Computed values

Q: What does r2SCAN+rVV10 give for Ba2Ga2Se5 (Pbca)?
A: The volume is 29 Å^3/atom.

Q: What does the study of a defect (r2SCAN, against HSE06's band edges, with one trapped carrier's self-interaction removed) give for Li vacancy in LiAlGeSiN4 (I-4)?
A: The ΔE_f of the defect at midgap under optimal growth conditions for its formation is 2.69 eV.

Q: What does r2SCAN give for a (1 0 0)-oriented body-centered cubic Mo surface (slab: large)?
A: The H2O adsorption energy using the regularized-restored SCAN (r²SCAN) functional is -0.77 eV, the NH3 adsorption energy using the regularized-restored SCAN (r²SCAN) functional is -1.05 eV and the r²SCAN relative adsorption energy ΔΔE_ads(H2O − NH3) is 0.29 eV.

Task: estimate the r2SCAN result for Ca3AgSi3 (C2/m).
Answer: volume 23 Å^3/atom

Q: What does r2SCAN+rVV10 give for Sr3Pd (Pnma)?
A: The weighted surface energy of the Wulff shape is 0.54 J/m^2, the percentage of total facet area from the dominant form in the equilibrium morphology is 27 %, the flatness of the crystal's equilibrium form is 1.15, the Wulff shape elongation is 1.17, the equilibrium crystal shape (ECS) sphericity Ψ is 0.95 and the formation energy of a 5 nm nanoparticle is -0.161 eV/atom.

Q: What does r2SCAN give for the (111) surface of PtSi2 (Cmce)?
A: The surface formation energy is 0.7 J/m^2.

Task: estimate the PBEsol result for a (10-12)-oriented Ti3WC4 surface (P63/mmc).
Answer: workfunction 4.0 eV

Q: What does HSE06 give for Ca3V12SbO32 (Cm) (remark: the magnetic order is undecided)?
A: The maximum local magnetic moment is 1.47 μ_B, the net magnetization is 0.09 T and the E(lowest non-FM order) − E(FM) is 0.0 meV per magnetic atom.

Task: estimate the HSE06 result for La3IrO6 (R-3).
Answer: computed direct band gap 3.43 eV, computed band-gap energy (incl. SOC) 3.13 eV, mass per unit volume 7.61 g/cm³ and signed distance to the hull of all other phases (positive above) 61 meV per atom

Q: What does r2SCAN give for the (011) surface of HfB2O5 (P21/c)?
A: The valence band maximum below the vacuum level is 7.3 eV.

Q: What does r2SCAN give for CaPb3W4O16 (P-4)?
A: The hole self-trapping energy is 0.40 eV and the ε_STH − ε_VBM is 1.06 eV.

Task: estimate the HSE06 result for CuGaBPO6 (Cc).
Answer: net magnetization 0.0 μ_B/atom

Task: estimate the r2SCAN result for Ni5SnSi (P4/mmm).
Answer: mass per unit volume 8.46 g/cm³, signed distance to the hull of all other phases (positive above) 54 meV per atom, E_coh 4.73 eV/atom and Fermi-level density of states 0.18 per eV per atom

Q: What does r2SCAN give for CsCuNpSe2S (Cmcm) (remark: the magnetic order is undecided)?
A: The net magnetization is 0.5 μ_B/atom.

Task: estimate the RPBE result for a (1 1 1)-oriented VNi20Sn2B6 surface (Fm-3m).
Answer: ΔE_H (RPBE) -0.45 eV, energy of adsorption of OH (GGA-RPBE) 0.27 eV and RPBE-calculated ΔE_ads(H) − ΔE_ads(OH) -0.73 eV

Task: estimate the r2SCAN result for PaNi5 (P6/mmm).
Answer: mass per unit volume 11.11 g/cm³, signed distance to the hull of all other phases (positive above) -20 meV per atom, E_coh 5.30 eV/atom and Fermi-level density of states 1.03 per eV per atom